DFT results

1. IrSiP in Pmn2_1, +0.75% (010) biaxial strain: mBEEF computed bandgap 0.17 eV
2. ecandrewsite (ZnTiO3), -0.5% [0001] uniaxial strain: PET-OMat-S (machine-learned potential) E_strained − E_unstrained 0.141 meV per atom, σ_uniaxial (tensile > 0) -0.874 GPa